1. Co28Ni (space group I-43m): DFT-r2SCAN (remark: metallic, and in good metals electrons carry most of the heat) K/G 3.13, longitudinal wave velocity 5.87 km/s, transverse speed of sound 2.78 km/s, average elastic wave velocity vm 3.13 km/s, Debye temp. 421 K, minimum lattice contribution to the thermal conductivity 1.3 W/m·K
2. Al4GaCuSe8 (space group P-42m): DFT-r2SCAN K/G 1.70, longitudinal wave velocity 4.32 km/s, transverse speed of sound 2.48 km/s, average elastic wave velocity vm 2.76 km/s, Debye temp. 285 K, minimum lattice contribution to the thermal conductivity 0.62 W/m·K
3. PdO2 (palladium dioxide) (space group Pnnm): DFT-r2SCAN K/G 2.24, longitudinal wave velocity 6.73 km/s, transverse speed of sound 3.56 km/s, average elastic wave velocity vm 3.98 km/s, Debye temp. 542 K, minimum lattice contribution to the thermal conductivity 1.6 W/m·K
4. TmPb2SbO6 (space group C2/c): DFT-r2SCAN K/G 1.94, longitudinal wave velocity 4.79 km/s, transverse speed of sound 2.65 km/s, average elastic wave velocity vm 2.95 km/s, Debye temp. 363 K, minimum lattice contribution to the thermal conductivity 0.96 W/m·K
5. PtIrMg2 (space group P4/mmm): DFT-r2SCAN (remark: metallic, and in good metals electrons carry most of the heat) K/G 2.24, longitudinal wave velocity 4.41 km/s, transverse speed of sound 2.33 km/s, average elastic wave velocity vm 2.61 km/s, Debye temp. 314 K, minimum lattice contribution to the thermal conductivity 0.83 W/m·K
6. C28H28CuN2O8 (space group P-1): r2SCAN+rVV10 K/G 2.36, longitudinal wave velocity 3.21 km/s, transverse speed of sound 1.67 km/s, average elastic wave velocity vm 1.87 km/s, Debye temp. 266 K, minimum lattice contribution to the thermal conductivity 0.83 W/m·K
7. Rh2PdSn4 (space group R-3m): DFT-r2SCAN (remark: metallic, and in good metals electrons carry most of the heat) K/G 2.98, longitudinal wave velocity 4.39 km/s, transverse speed of sound 2.12 km/s, average elastic wave velocity vm 2.38 km/s, Debye temp. 259 K, minimum lattice contribution to the thermal conductivity 0.64 W/m·K
8. SOCl2 (space group P21/c): r2SCAN+rVV10 K/G 1.57, longitudinal wave velocity 2.86 km/s, transverse speed of sound 1.68 km/s, average elastic wave velocity vm 1.86 km/s, Debye temp. 195 K, minimum lattice contribution to the thermal conductivity 0.43 W/m·K
9. Au2AgCa2 (space group Immm): DFT-r2SCAN (remark: metallic, and in good metals electrons carry most of the heat) K/G 2.76, longitudinal wave velocity 3.34 km/s, transverse speed of sound 1.65 km/s, average elastic wave velocity vm 1.85 km/s, Debye temp. 192 K, minimum lattice contribution to the thermal conductivity 0.45 W/m·K
10. InY2As (space group Cmcm): r2SCAN+rVV10 (remark: metallic, and in good metals electrons carry most of the heat) K/G 1.94, longitudinal wave velocity 4.54 km/s, transverse speed of sound 2.51 km/s, average elastic wave velocity vm 2.79 km/s, Debye temp. 280 K, minimum lattice contribution to the thermal conductivity 0.60 W/m·K
11. Pt2LaSb2 (space group P21/m): DFT-r2SCAN (remark: metallic, and in good metals electrons carry most of the heat) K/G 3.76, longitudinal wave velocity 3.73 km/s, transverse speed of sound 1.65 km/s, average elastic wave velocity vm 1.87 km/s, Debye temp. 195 K, minimum lattice contribution to the thermal conductivity 0.48 W/m·K
12. C7H7IO2 (space group P21): r2SCAN+rVV10 K/G 1.89, longitudinal wave velocity 2.81 km/s, transverse speed of sound 1.57 km/s, average elastic wave velocity vm 1.74 km/s, Debye temp. 235 K, minimum lattice contribution to the thermal conductivity 0.68 W/m·K